DFT results

crystal & space group & method & remark & result \\
\hline
KSrSb & P6$_3$/mmc & PBEsol & doubtful & m$_e$* 0.30 mₑ \\
Mn3Si & Fm-3m & PBEsol+DMFT & - & largest persistent d-electron local moment in the paramagnet 2.245 μ_B; highest instantaneous on-site magnetic moment of the d electrons 2.711 μ_B \\